{"compound": "Au2O3", "space_group": "Fdd2, No. 43", "method": "HSE06", "net spin moment [μ_B/atom]": 0.0}
{"compound": "GaCoNi2", "space_group": "Fm-3m, No. 225", "method": "r2SCAN", "largest local moment [Bohr magnetons]": 2.00, "μ0M [T]": 0.00, "absolute value of the spin polarization at EF [%]": 0.0, "lowest energy among non-FM spin configurations, referenced to FM [meV per magnetic atom]": -5}
{"compound": "Lu2RbBr7", "space_group": "P2_1/m, No. 11", "method": "PBE", "formation energy [eV atom⁻¹]": -1.8}
{"compound": "MnCo3O4", "space_group": "Pmn2_1, No. 31", "method": "r²SCAN+U", "net spin moment [μ_B/atom]": 0.5}
{"compound": "CrPdRbF6", "space_group": "P4_2/mmc, No. 131", "method": "r²SCAN+U", "largest local moment [Bohr magnetons]": 2.48, "μ0M [T]": 0.42, "lowest energy among non-FM spin configurations, referenced to FM [meV per magnetic atom]": 20.8}
{"compound": "UPaO4Cl2", "space_group": "P2_1/m, No. 11", "method": "r²SCAN+rVV10", "remark": "the magnetic order is undecided", "largest local moment [Bohr magnetons]": 0.84, "μ0M [T]": 0.08, "lowest energy among non-FM spin configurations, referenced to FM [meV per magnetic atom]": 0.0}
{"compound": "Lu2TlS2I3", "space_group": "Imm2, No. 44", "method": "PBE", "average volume per atom [Å3/atom]": 41}
{"compound": "ordered Hf0.5Zr0.5Re2", "space_group": "P-3m1, No. 164", "method": "r2SCAN", "formation energy [eV atom⁻¹]": -0.4}
{"compound": "AlMnZr", "space_group": "Imma, No. 74", "method": "r2SCAN", "theoretical density [g/cc]": 5.51, "E_coh per atom [eV atom⁻¹]": 4.59, "electronic DOS g(EF) [per eV per atom]": 0.68}
{"compound": "ReTcTe4", "space_group": "P-1", "method": "r²SCAN+rVV10", "average volume per atom [Å3/atom]": 26}
{"compound": "PtCo2S3", "space_group": "P-4m2, No. 115", "system": "transition: Néel", "method": "PBE+U linear response, mean field", "molecular-field Néel point from a linear-response calculation [K]": 317}
{"compound": "TiUPa", "space_group": "P6_3/mmc, No. 194", "method": "r2SCAN", "theoretical density [g/cc]": 14.22, "E_hull (compound itself excluded from the hull) [meV per atom]": 23, "E_coh per atom [eV atom⁻¹]": 5.53, "electronic DOS g(EF) [per eV per atom]": 0.65}